Fe4MnNb3Sb4 (P-43m) was studied in r²SCAN, where its formation energy equals -0.2 eV atom⁻¹.

Within r²SCAN, Co3O8Ti (Immm) is found to have a formation energy of -1.6 eV atom⁻¹.

Bi2HfO4S (P4/mmm) was studied in r2SCAN+rVV10, without spin-orbit coupling, over all directions, where its electron effective mass m* equals 0.22 m_0.

ScNbB4 (P6/mmm) (spin-orbit: if heavy) was studied in r²SCAN, where its line resistivity at 8 nm linewidth and 300 K (square cross-section, r2SCAN with any spin-orbit coupling correction) equals 23.8 μΩ-cm.

In2O5Te (P-1) was studied in r2SCAN+rVV10, where its mean atomic volume equals 14 Å³/atom.

Within r2SCAN+rVV10, Cs2TlAs7 (P212121) is found to have a theoretical density of 4.97 g cm⁻³, an E_compound − E_competing phases of 3 meV per atom and a cohesive energy (E_coh) of 2.87 eV atom⁻¹.

Ni2SbTe2 (P6_3/mmc) was studied in r²SCAN, where its theoretical band gap equals 0.0 eV.

Within r2SCAN+rVV10, the (110) facet of NF3 (nitrogen trifluoride) (P2_13) is found to have an E_vac − E_VBM of 8.9 eV.

The (201) facet of Na2P3Pd5 (C2/c) was studied in r²SCAN, where its E_vac − E_F equals 3.4 eV.

The (11-23) facet of Au3Cs (P-62m) was studied in r2SCAN+rVV10, where its E_surf equals 0.6 J/m².

Within r²SCAN, the (223) facet of AlAs3Ga2 (C2) is found to have an E_surf of 0.8 J/m².

In experiments on Pr2O2Se (P-3m1), the density is 6.65 g/cm³ (hexagonal). Pr2O2Se (P-3m1) was studied in r2SCAN+rVV10, where its theoretical density equals 6.54 g cm⁻³ and its E_compound − E_competing phases equals -119 meV per atom.

Within r²SCAN, B8ReTaY2 (Pmc2_1) is found to have a G-modulus of 203 GPa and a tensile modulus of 470 GPa.

Within r²SCAN, As2O6Sr (P-31m) is found to have a theoretical density of 4.93 g cm⁻³, an E_compound − E_competing phases of -93 meV per atom and a cohesive energy (E_coh) of 4.66 eV atom⁻¹.

Within Boltzmann equation in r2SCAN, AlMnSi (I4mm) is found to have an off-diagonal share of the lattice thermal conductivity at 300 K from r2SCAN Boltzmann transport of 0.35 %, an anisotropy factor κ_lat(max)/κ_lat(min) at T = 300 K from the BTE with the r2SCAN meta-GGA of 1.16, a smallest eigenvalue of the κ_L tensor at 300 K (r2SCAN-BTE) of 32.18 W/(m·K), a mean relative phonon linewidth at 300 K (BTE, r2SCAN) of 0.50 % and a directionally averaged lattice contribution to the thermal conductivity at 300 K (DFT, r2SCAN) of 35.6 W/(m·K).

BiF6NO (P-1) was studied in BSE on r2SCAN, where its O K-edge linear dichroism equals 15.21 Mb and its BSE core-exciton binding energy of the first O K-edge peak equals 7.0 eV.

Cs2Sb2Sn (Ibam) was studied in r2SCAN+rVV10, where its formation energy equals -0.5 eV atom⁻¹.

Within r²SCAN, zinc-blende ZnPo is found to have a r2SCAN high-frequency relative permittivity of 12.44.

Al2Ba3Pd3 (P-62m) was studied in vdW-DF3-opt2, where its theoretical density equals 5.60 g cm⁻³, its E_compound − E_competing phases equals 96 meV per atom and its DOS(E_F) equals 0.63 per eV per atom.

The (331) facet of AcSn3 (Pm-3m) was studied in DFT-LDA, where its E_surf equals 0.8 J/m².

IrLaNdO6Rh (R3) was studied in r²SCAN, where its theoretical density equals 9.09 g cm⁻³ and its E_compound − E_competing phases equals 63 meV per atom.

Within r2SCAN+U, Be15CrO16 (P-4m2) is found to have a mean atomic volume of 7 Å³/atom.

Within r2SCAN+rVV10, AlGaSeTe (P6_3mc) is found to have a bulk modulus B of 28 GPa.

MgMoO4 (magnesium molybdate) (P2_1/c) (temperature: 300) was studied in Boltzmann equation in r2SCAN+U, where its directionally averaged κ_L at 300 K (BTE, r2SCAN+U) equals 0.88 W/(m·K), its minimum over directions of the lattice thermal conductivity κ_l at 300 K from Boltzmann transport using r2SCAN with a Hubbard U correction equals 0.79 W/(m·K), its ratio of maximum to minimum directional lattice thermal conductivity at 300 K from the Boltzmann transport equation with r2SCAN+U equals 1.22, its mean relative phonon linewidth at 300 K (r2SCAN+U) equals 7.2 % and its r2SCAN+U coherence fraction κ_C/(κ_P + κ_C) at 300 K equals 70 %.